According to PET-OMat-S (machine-learned potential), Hf2Co6C (Fm-3m) has a shear modulus (Hill average) of 103.5 GPa, a Young's modulus (Hill average) of 266.1 GPa, an elastic constant C11 of 312.4 GPa, an elastic constant C12 of 154.4 GPa, an elastic constant C44 of 124.0 GPa and a Poisson's ratio (Hill average) of 0.286.